First-principles data

[r²SCAN] BeMnF₆ in Cc: E_form = -2.9 eV per atom
[r²SCAN] LaNbSn₂ in I4₁/amd: E_form = -0.5 eV per atom
[r²SCAN] AuGaSiO5 in C2/m: E_form = -1.8 eV per atom
[r²SCAN] Ca2LaGaS5 in P4/mmm: E_form = -1.8 eV per atom
[r²SCAN] TaPt₂B in P1̄: E_form = -0.6 eV per atom
[r2SCAN+rVV10] MoO₂F in P4/mmm: E_form = -2.3 eV per atom
[r²SCAN] SrTi₃Au₅ in Imma: E_form = -0.5 eV per atom
[r²SCAN] LiMgHf₂Ir₂AlSn in R3m: E_form = -0.8 eV per atom